Q: What does DFT (PBEsol) give for RuCuAl4 (P4/mcc)?
A: The lowest q = 0 optical phonon frequency ν_opt (minus sign if imaginary) is 92.56 cm-1.

Q: What does PET-OMat-S (machine-learned potential) give for Ba2PtH4 (I4/mmm)?
A: The lowest q = 0 optical phonon frequency ν_opt (minus sign if imaginary) is 51.12 cm-1.

Q: What does DFT-LDA give for WC-type niobium nitride?
A: The lowest q = 0 optical phonon frequency ν_opt (minus sign if imaginary) is 534.9 cm-1.

Task: estimate the MACE-MPA-0 (machine-learned potential) result for HfGaAl (P4/nmm).
Answer: lowest q = 0 optical phonon frequency ν_opt (minus sign if imaginary) 57.65 cm-1

Task: estimate the DFT (PBEsol) result for Mg2ZnN2 (I4/mmm) (at 4 GPa).
Answer: lowest q = 0 optical phonon frequency ν_opt (minus sign if imaginary) 161.3 cm-1, lattice thermal conductivity at 300 K, averaged over x, y and z 21.48 W/mK, basal-plane (⊥ c) lattice thermal conductivity at T = 300 K 20.57 W/mK, lattice thermal conductivity κ_L along c at 300 K 23.32 W/mK and isotopically pure lattice thermal conductivity κ_pure at 300 K, averaged over x, y and z 23.11 W/mK

Q: What does DFT (PBEsol) give for InAl2P2As (I-4m2)?
A: The lowest q = 0 optical phonon frequency ν_opt (minus sign if imaginary) is 77.36 cm-1, the one-third of the trace of the high-frequency dielectric tensor is 9.534 and the direction-averaged n(0) is 3.088.

Task: estimate the PET-OMat-S+D3(BJ) (machine-learned potential) result for 2H-tungsten diselenide (P63/mmc) (+2.25% biaxial strain in the (0001) plane, other dimensions held).
Answer: lowest q = 0 optical phonon frequency ν_opt (minus sign if imaginary) 19.41 cm-1

Task: estimate the PBEsol0 result for Zr2N2O (C2/m).
Answer: lowest q = 0 optical phonon frequency ν_opt (minus sign if imaginary) 136.3 cm-1

Q: What does r2SCAN meta-GGA give for Rb2NaAgTiS4 (C222)?
A: The lowest q = 0 optical phonon frequency ν_opt (minus sign if imaginary) is 10.51 cm-1, the one-third of the trace of the high-frequency dielectric tensor is 3.754 and the direction-averaged n(0) is 1.938.

Q: What does r2SCAN meta-GGA give for K2NbAsO6 (Fm-3m)?
A: The lowest q = 0 optical phonon frequency ν_opt (minus sign if imaginary) is 201.5 cm-1, the lattice thermal conductivity at 300 K, averaged over x, y and z is 11.32 W/mK and the isotopically pure lattice thermal conductivity κ_pure at 300 K, averaged over x, y and z is 11.40 W/mK.

Q: What does DFT (PBEsol) give for Cd3Hg2Zn3S8 (P3m1) (-2% biaxial strain in the (0001) plane)?
A: The lowest q = 0 optical phonon frequency ν_opt (minus sign if imaginary) is 17.05 cm-1.

Q: What does DFT (PBEsol) give for MgLuCu2 (Fm-3m)?
A: The lowest q = 0 optical phonon frequency ν_opt (minus sign if imaginary) is 95.06 cm-1.

Task: estimate the rVV10 result for WMo3SSe7 (P3m1) (at 6 GPa).
Answer: lowest q = 0 optical phonon frequency ν_opt (minus sign if imaginary) 25.79 cm-1

Q: What does PET-OMat-S (machine-learned potential) give for B2 RhIn (-1.6% biaxial strain in the (110) plane)?
A: The lowest q = 0 optical phonon frequency ν_opt (minus sign if imaginary) is 155.7 cm-1.

Task: estimate the vdW-DF2 result for Be2Hg2STe3 (Pmm2).
Answer: lowest q = 0 optical phonon frequency ν_opt (minus sign if imaginary) -106.1 cm-1

Task: estimate the r2SCAN meta-GGA result for GaAl2BN4 (I-4).
Answer: lowest q = 0 optical phonon frequency ν_opt (minus sign if imaginary) 288.3 cm-1, lattice thermal conductivity at 300 K, averaged over x, y and z 73.91 W/mK, basal-plane (⊥ c) lattice thermal conductivity at T = 300 K 77.31 W/mK, lattice thermal conductivity κ_L along c at 300 K 67.11 W/mK and isotopically pure lattice thermal conductivity κ_pure at 300 K, averaged over x, y and z 78.50 W/mK